At the PBEsol on rescaled r²SCAN geometries level, an isolated 2.34 nm thick (001) slab of tantalum arsenide (I4_1md) (16 atomic planes, top and bottom surfaces differ, upper one terminated by Ta) (remark: not checked against measurements; the relaxation wasn't fully converged) shows an energy per atom relative to the bulk crystal at 0 K of 0.219 eV atom⁻¹ and an effective surface energy γ_eff at 0 K (excess energy per nominal area) of 2.39 J/m^2.
At the PBEsol on rescaled r²SCAN geometries level, an isolated 3.09 nm thick (010) slab of titanium disilicide (Fddd) (a < b < c setting, 45 atomic planes, Si-terminated top and bottom, as-cut spacing of 0.72 Å to the next Ti plane) (remark: not checked against measurements) shows an energy per atom relative to the bulk crystal at 0 K of 0.122 eV atom⁻¹ and an effective surface energy γ_eff at 0 K (excess energy per nominal area) of 2.18 J/m^2.
According to RPBE on rescaled r²SCAN geometries, a freestanding 1.47-nm-diameter nanowire oriented along the [100] direction of OsAl (Pm-3m) (38-atom Al19Os19 repeat unit) (remark: not checked against measurements) has an energy per atom relative to the bulk crystal at 0 K of 0.575 eV atom⁻¹ and an effective surface energy γ_eff at 0 K (excess energy per nominal area) of 2.46 J/m^2.
At the PBEsol on rescaled r²SCAN geometries level, an isolated 0.42 nm thick (110) slab of zirconium trialuminide (I4/mmm) (D0_23 structure, 3-layer slab, both surfaces Al-terminated) (remark: not checked against measurements; partly reconstructed from the ideal cut) shows an excess energy with respect to bulk at 0 K with metallic aluminum as the reference for surplus atoms of 0.717 eV atom⁻¹ and a 0 K surface excess energy per nominal area with a metallic Al reservoir for off-stoichiometric atoms of 1.42 J/m^2.
According to DFT (r2SCAN), a freestanding 1.3-nm-diameter nanowire oriented along the [111] direction of rhodium silicide (P2_13) (84-atom Rh42Si42 repeat unit) (remark: not checked against measurements; partly reconstructed from the ideal cut) has an energy per atom relative to the bulk crystal at 0 K of 0.501 eV atom⁻¹ and an effective surface energy γ_eff at 0 K (excess energy per nominal area) of 2.03 J/m^2.
According to DFT (r2SCAN), an isolated 0.72 nm thick (10-10) slab of rhenium (P6_3/mmc) (6-atomic-layer slab, Re-terminated on both sides with an unrelaxed first interlayer spacing of 0.80 Å) (remark: not checked against measurements) has an energy per atom relative to the bulk crystal at 0 K of 0.801 eV atom⁻¹ and an effective surface energy γ_eff at 0 K (excess energy per nominal area) of 3.13 J/m^2.
According to RPBE on rescaled r²SCAN geometries, a freestanding 0.76-nm-diameter nanowire oriented along the [100] direction of ScAl (Pm-3m) (8-atom Al4Sc4 repeat unit) (remark: not checked against measurements) has an energy per atom relative to the bulk crystal at 0 K of 0.875 eV atom⁻¹ and an effective surface energy γ_eff at 0 K (excess energy per nominal area) of 1.36 J/m^2.
According to RPBE on rescaled r²SCAN geometries, an isolated 1.75 nm thick (001) slab of titanium monosilicide (Pnma) (28 layers of atoms, each face ending in silicon and titanium, cut 1.13 Å above the Si/Ti layer beneath) (remark: not checked against measurements) has an energy per atom relative to the bulk crystal at 0 K of 0.187 eV atom⁻¹ and an effective surface energy γ_eff at 0 K (excess energy per nominal area) of 1.73 J/m^2.
According to RPBE on rescaled r²SCAN geometries, a free-standing 1.05 nm thick (001) film of Ni2Si (Pnma) (18 atomic layers, both faces Ni-terminated and cut 0.64 Å above the next Si layer) (remark: not checked against measurements) has an energy per atom relative to the bulk crystal at 0 K of 0.230 eV atom⁻¹ and an effective surface energy γ_eff at 0 K (excess energy per nominal area) of 1.75 J/m^2.
According to DFT (PBEsol), an isolated 3 nm thick (111) slab of nickel (Fm-3m) (15-layer slab) (remark: not checked against measurements) has an energy per atom relative to the bulk crystal at 0 K of 0.099 eV atom⁻¹ and an effective surface energy γ_eff at 0 K (excess energy per nominal area) of 2.30 J/m^2.
According to RPBE on rescaled r²SCAN geometries, a freestanding 0.83-nm-diameter nanowire oriented along the [2-1-10] direction of tantalum disilicide (P6_222) (18-atom Ta6Si12 repeat unit) (remark: not checked against measurements; partly reconstructed from the ideal cut) has an energy per atom relative to the bulk crystal at 0 K of 0.804 eV atom⁻¹ and an effective surface energy γ_eff at 0 K (excess energy per nominal area) of 1.82 J/m^2.
According to RPBE on rescaled r²SCAN geometries, a freestanding 0.61-nm-diameter nanowire oriented along the [0001] direction of vanadium disilicide (P6_222) (15-atom V5Si10 repeat unit) (remark: not checked against measurements; partly reconstructed from the ideal cut) has an energy per atom relative to the bulk crystal at 0 K of 0.863 eV atom⁻¹ and an effective surface energy γ_eff at 0 K (excess energy per nominal area) of 1.66 J/m^2.
According to DFT (r2SCAN), a free-standing 1.04 nm diameter [110] nanowire of TaC (Fm-3m) (24 atoms per repeat, as Ta12C12) (remark: not checked against measurements) has an energy per atom relative to the bulk crystal at 0 K of 0.893 eV atom⁻¹ and an effective surface energy γ_eff at 0 K (excess energy per nominal area) of 3.33 J/m^2.
According to DFT (r2SCAN), an isolated 1.07 nm thick (11-20) slab of Al3Ir (P6_3/mmc) (5-layer slab) (remark: not checked against measurements) has an energy per atom relative to the bulk crystal at 0 K of 0.246 eV atom⁻¹ and an effective surface energy γ_eff at 0 K (excess energy per nominal area) of 1.38 J/m^2.
At the PBEsol on rescaled r²SCAN geometries level, a freestanding 1.24-nm-diameter nanowire oriented along the [0001] direction of palladium silicide (P-62m) (30-atom Pd20Si10 repeat unit) (remark: not checked against measurements) shows an energy per atom relative to the bulk crystal at 0 K of 0.553 eV atom⁻¹ and an effective surface energy γ_eff at 0 K (excess energy per nominal area) of 1.97 J/m^2.
At the PBEsol on rescaled r²SCAN geometries level, a freestanding 0.48-nm-diameter nanowire oriented along the [110] direction of ditantalum silicide (I4/mcm) (10-atom Ta6Si4 repeat unit) (remark: not checked against measurements) shows an excess energy with respect to bulk at 0 K with diamond-cubic silicon as the reference for surplus atoms of 2.230 eV atom⁻¹ and a nominal-area surface energy γ (0 K, excess atoms at the chemical potential of bulk Si in the diamond structure) of 2.72 J/m^2.
At the RPBE on rescaled r²SCAN geometries level, a free-standing 2.3 nm diameter [110] nanowire of Au (Fm-3m) (69 atoms per repeat) (remark: not checked against measurements) shows an energy per atom relative to the bulk crystal at 0 K of 0.117 eV atom⁻¹ and an effective surface energy γ_eff at 0 K (excess energy per nominal area) of 0.59 J/m^2.
At the RPBE on rescaled r²SCAN geometries level, a freestanding 1.27-nm-diameter nanowire oriented along the [001] direction of titanium aluminide (P4/mmm) (indices of the four-atom cell, 32 atoms per repeat, Al16Ti16) (remark: not checked against measurements) shows an energy per atom relative to the bulk crystal at 0 K of 0.570 eV atom⁻¹ and an effective surface energy γ_eff at 0 K (excess energy per nominal area) of 1.76 J/m^2.
According to PBEsol on rescaled r²SCAN geometries, a free-standing 1.73 nm thick (100) film of NbAs (I41md) (10 atomic layers) (remark: not checked against measurements) has an energy per atom relative to the bulk crystal at 0 K of 0.318 eV atom⁻¹ and an effective surface energy γ_eff at 0 K (excess energy per nominal area) of 2.53 J/m^2.
At the RPBE on rescaled r²SCAN geometries level, a free-standing 0.48 nm diameter [0001] nanowire of NbSi2 (P6222) (8 atoms per repeat, as Nb3Si5) (remark: not checked against measurements; partly reconstructed from the ideal cut) shows an excess energy with respect to bulk at 0 K with metallic niobium as the reference for surplus atoms of 1.362 eV atom⁻¹ and a 0 K surface excess energy per nominal area with a metallic Nb reservoir for off-stoichiometric atoms of 1.75 J/m^2.
According to PBEsol on rescaled r²SCAN geometries, an isolated 1.11 nm thick (10-11) slab of titanium (P6_3/mmc) (10-atomic-layer slab, Ti-terminated on both sides with an unrelaxed first interlayer spacing of 0.37 Å) (remark: not checked against measurements) has an energy per atom relative to the bulk crystal at 0 K of 0.403 eV atom⁻¹ and an effective surface energy γ_eff at 0 K (excess energy per nominal area) of 2.13 J/m^2.
According to RPBE on rescaled r²SCAN geometries, an isolated 3.06 nm thick (100) slab of ruthenium monosilicide (Pm-3m) (21 atomic layers, symmetric Si termination) (remark: not checked against measurements) has an excess energy with respect to bulk at 0 K with diamond-cubic silicon as the reference for surplus atoms of 0.098 eV atom⁻¹ and a nominal-area surface energy γ (0 K, excess atoms at the chemical potential of bulk Si in the diamond structure) of 1.91 J/m^2.
At the DFT (r2SCAN) level, an isolated 0.4 nm thick (001) slab of diplatinum silicide (I4/mmm) (3 atomic layers, symmetric Si termination) (remark: not checked against measurements) shows an excess energy with respect to bulk at 0 K with diamond-cubic silicon as the reference for surplus atoms of 0.456 eV atom⁻¹ and a nominal-area surface energy γ (0 K, excess atoms at the chemical potential of bulk Si in the diamond structure) of 0.94 J/m^2.
At the DFT (r2SCAN) level, a freestanding 0.86-nm-diameter nanowire oriented along the [110] direction of titanium trialuminide (I4/mmm) (tI8 D0₂₂ lattice, 20 atoms per period along the axis, as Al15Ti5) (remark: not checked against measurements; magnetic here, unlike the bulk, perhaps spuriously) shows an energy per atom relative to the bulk crystal at 0 K of 0.833 eV atom⁻¹ and an effective surface energy γ_eff at 0 K (excess energy per nominal area) of 1.83 J/m^2.
At the PBEsol on rescaled r²SCAN geometries level, a freestanding 0.76-nm-diameter nanowire oriented along the [100] direction of hafnium nitride (Fm-3m) (18-atom Hf9N9 repeat unit) (remark: not checked against measurements) shows an energy per atom relative to the bulk crystal at 0 K of 0.821 eV atom⁻¹ and an effective surface energy γ_eff at 0 K (excess energy per nominal area) of 2.21 J/m^2.
At the PBEsol on rescaled r²SCAN geometries level, a freestanding 0.47-nm-diameter nanowire oriented along the [100] direction of Ru2Al3 (I4/mmm) (4-atom Al2Ru2 repeat unit) (remark: not checked against measurements) shows an excess energy with respect to bulk at 0 K with metallic ruthenium as the reference for surplus atoms of 1.970 eV atom⁻¹ and a 0 K surface excess energy per nominal area with a metallic Ru reservoir for off-stoichiometric atoms of 2.77 J/m^2.